1. ordered Na1.5Li0.5HfS3 (C2/m, #12): HSE06 hybrid DFT formation energy -1.63 eV/atom
2. NiAs-type PtSn: r2SCAN meta-GGA formation energy -0.62 eV/atom; vs expt.: formation enthalpy = -117 kJ/mol (NiAs type, 298 K)
3. Zn2SbI (I-42d, #122): r2SCAN+rVV10 formation energy -0.24 eV/atom
4. spinel zinc gallate, ISPIN = 1: r2SCAN+U+rVV10 formation energy -2.10 eV/atom
5. TaP (tantalum phosphide) (I41md, #109): r2SCAN meta-GGA formation energy -1.02 eV/atom
6. Ba2S3 (I41md, #109): r2SCAN meta-GGA formation energy -1.93 eV/atom
7. AcIr3Ga2 (P6/mmm, #191): r2SCAN meta-GGA formation energy -0.73 eV/atom
8. KNaPrNbO5 (P4/nmm, #129): r2SCAN meta-GGA formation energy -2.91 eV/atom
9. Zn3BeS4 (I-42m, #121): r2SCAN meta-GGA formation energy -1.03 eV/atom
10. HoInTe2 (R-3m): r2SCAN+rVV10 formation energy -1.13 eV/atom
11. Ni2CrTe3 (P21/m, #11): r2SCAN+rVV10 formation energy -0.24 eV/atom
12. BaGeO3 (barium germanate) (P21/c, #14): r2SCAN meta-GGA formation energy -2.48 eV/atom
13. GdFe4B (P6/mmm, #191): r2SCAN meta-GGA formation energy -0.16 eV/atom
14. V (vanadium) (Im-3m, #229): r2SCAN meta-GGA formation energy 0.00 eV/atom
15. Sc5S7 (C2/m, #12): r2SCAN+rVV10 formation energy -2.19 eV/atom
16. La6Ni6Zn6H (P-6, #174), ISPIN = 1: r2SCAN meta-GGA formation energy -0.35 eV/atom
17. Zn3WN4 (Pmn21), no spin: r2SCAN meta-GGA formation energy -0.42 eV/atom
18. BaPt (P63/mmc, #194): r2SCAN meta-GGA formation energy -0.85 eV/atom
19. Hf2Ta2Al3 (P6/mmm, #191): r2SCAN meta-GGA formation energy -0.41 eV/atom
20. NaSr3NbO6 (R-3c): r2SCAN meta-GGA formation energy -2.98 eV/atom
21. YZr3N4 (Pm-3m, #221): r2SCAN meta-GGA formation energy -1.91 eV/atom
22. AgGaTe2 (silver gallium telluride) (I-42d, #122): HSE06+D3 formation energy -0.31 eV/atom; vs expt.: formation enthalpy = -140.2 kJ/mol
23. ordered Sr0.5Ca0.5Al2 (F-43m, #216): r2SCAN meta-GGA formation energy -0.31 eV/atom
24. Cs2HgTe (Fm-3m, #225): r2SCANh formation energy -0.95 eV/atom